First-principles data

Calculations on HfNbCN (No. 187) with PET-MAD-S 1.6 (machine-learned potential) yield an energy of formation of -1.24 eV/atom. With DFT (r2SCAN), we obtain for PbCd₄Se₅ (lead cadmium selenide) (No. 44) (+1.8% [100]/[010] shear strain) an energy relative to the unstrained cell of 0.200 meV/atom and a shear stress of 0.116 GPa.